[r2SCAN+rVV10] Ge3SeTe2 (space group P3m1): shear elastic modulus = 27 GPa, Young modulus = 67 GPa
[r2SCAN+rVV10] film of MnIr (110) [P4/mmm] on TiSi2 (021) [Cmcm]: W_sep = 4.47 J/m2, smallest cross-interface atomic separation = 2.26 Å, work function difference (film minus the substrate) = -0.00894 eV
[r2SCAN+rVV10 with HSE06 band edges] LiCl (100) [Fm-3m]/ZnP2 (001) [P43212]: valence band offset Ev(film) − Ev(substrate) = -2.79 eV, conduction band offset Ec(film) − Ec(substrate) = 2.98 eV
[r2SCAN+rVV10] I41/amd Sn(110) on Fm-3m NbC(100): W_sep = 1.06 J/m2, smallest cross-interface atomic separation = 2.38 Å, work function difference (film minus the substrate) = 0.794 eV
[r2SCAN+rVV10 with HSE06 band edges] In2S3 (001) [I41/amd]/Si (100) [Fd-3m]: valence band offset Ev(film) − Ev(substrate) = -1.54 eV, conduction band offset Ec(film) − Ec(substrate) = -0.722 eV
[r2SCAN+rVV10] V (110) bonded to spinel-structured MgAl2O4 (001): interfacial spacing d = 1.88 Å
[DFT-r2SCAN] Al0.5Ta0.5O1.71N0.19 in contact with 4H-SiC (remark: a learned potential made the glass): density ρ of the insulating film = 5.73 g/cm³, optical dielectric constant of the insulator = 3.68
[r2SCAN+rVV10 with HSE06 band edges] MgMoO4 (110) [C2/m]/CuInSe2 (110) [I-42d]: valence band offset Ev(film) − Ev(substrate) = -3.04 eV, conduction band offset Ec(film) − Ec(substrate) = 1.34 eV
[r2SCAN+rVV10 with HSE06 band edges] CdTe (110) [F-43m]/CaTiO3 (001) [Pnma]: valence band offset Ev(film) − Ev(substrate) = 2.65 eV, conduction band offset Ec(film) − Ec(substrate) = 0.0167 eV
[r2SCAN+rVV10] film of NbGa3 (101) [I4/mmm] on CuAlS2 (101) [I-42d] (remark: this method failed a lab check: work of separation): W_sep = 1.57 J/m2
[r2SCAN+rVV10] film of SiC (110) [F-43m] on BaTiO3 (100) [P4mm]: W_sep = 2.07 J/m2, smallest cross-interface atomic separation = 1.65 Å, interface dipole = 1.51 eV
[r2SCAN+rVV10] P63/mmc Ti(10-10) on Pnma GeSe(100) (remark: this method failed a lab check: work of separation): W_sep = 2.83 J/m2